First-principles data

monoclinic Zn3CaGe2 (100) surface [C2/m], slab thickness = 7.2 Å | r²SCAN (remark: doubtful) | work function: 3.80 eV
hexagonal Sn3In (0001) surface [P6_3/mmc], slab thickness = 5.5 Å | WC | work function: 4.25 eV
orthorhombic Zn2ZrSc (010) surface [Cmcm], slab thickness = 14.0 Å | LDA | work function: 4.16 eV
tetragonal Ru2Sc3Mg (110) surface [P4/mmm], slab thickness = 9.1 Å | HSE06 | work function: 3.81 eV
RhAl8 [I4/mmm], (100) surface, 8.4 Å film | PBEsol | work function: 4.00 eV
Pd8Ag, (100) film, about 8 Å thick ({110} on the underlying cubic axes), with Au for the outermost Pd | LDA | work function: 5.22 eV
tetragonal Ag4Mg2Sr (100) surface [I4/mmm], slab thickness = 3.6 Å | HSE06 | work function: 4.17 eV
CmAs [Fm-3m], (001) surface, 8.7 Å film | PBEsol | work function: 3.77 eV
Ga2S2Te, nanosheet | SOGGA | work function: 5.29 eV
YbAl3, (311) film, about 8 Å thick, with Ga for the outermost Al | HSE06 | work function: 3.40 eV
Ga2PdRu, (110) slab, ca. 9 Å thick, outermost gallium exchanged for indium | v2-sregTM | work function: 4.36 eV
monoclinic Pd2Pt3Fe4 (001) surface [C2/m], slab thickness = 7.7 Å | PBEsol | work function: 4.95 eV
tetragonal CuScY (110) surface [I4mm], slab thickness = 11.7 Å | HSE06 | work function: 2.99 eV
β-niobium subcarbide (11-20) surface [P-31m], slab thickness = 10.8 Å | GAM | work function: 3.33 eV
tetragonal SnRh4Sc5 (110) surface [P4/mmm], slab thickness = 8.9 Å | r2SCAN+D3(BJ) | work function: 3.89 eV
tetragonal RhIr4Nb5 (101) surface [P4/mmm], slab thickness = 11.2 Å | optB88-vdW | work function: 4.00 eV
orthorhombic Cu2PtCo2 (110) surface [Immm], slab thickness = 4.2 Å | HSE06 (remark: doubtful: the cells may be in different spin or electronic states, so their differences needn't come from the stated change) | work function: 4.83 eV
AlCu2Ba, (11-20) slab, thickness: approx. 13 Å, indexing: ordered cell, substitution: Sr for outermost Ba | r²SCAN | work function: 3.61 eV
monoclinic MoTi3C4 (010) surface [C2/m], slab thickness = 6.1 Å | HSE06 | work function: 4.06 eV
FeCoNi4 [Pmm2], (110) surface, 4.0 Å film | HSE06 | work function: 4.36 eV
tetragonal Hf4GeSi (100) surface [I422], slab thickness = 13.1 Å | r²SCAN | work function: 2.94 eV
InAu2Y, (110) slab, ca. 7 Å thick, outermost gold exchanged for mercury | HISS | work function: 4.34 eV
InBi [P4/nmm], (100) surface, 9.8 Å film | PBEsol | work function: 4.02 eV
Ca3RhIn3Ge2, (10-10) film, about 13 Å thick (on the ordered crystal's own axes) | r²SCAN | work function: 3.12 eV